DFT results

* InGaSSe, nanosheet: GGA-PBE (remark: doubtful) E<sub>vac</sub> − E<sub>VBM</sub> 5.86 eV
* ordered W<sub>0.5</sub>Mo<sub>0.5</sub>O<sub>3</sub> (P2<sub>1</sub>/m, #11), +1.5% equibiaxial strain in (001), other strain components zero: rev-vdW-DF2 theoretical E<sub>gap</sub> 1.36 eV
* Fe<sub>3</sub>Co<sub>3</sub>Pt<sub>2</sub> (Pmmm, #47), ε_[100] = +1.5%, uniaxial: GGA-PBEsol atomic volume 12.1 Å3/atom
* BaSrPb<sub>2</sub>O<sub>6</sub> (Imm2, #44), [100]–[010] shear strain: +3%: PBE0@PBE theoretical E<sub>gap</sub> 1.48 eV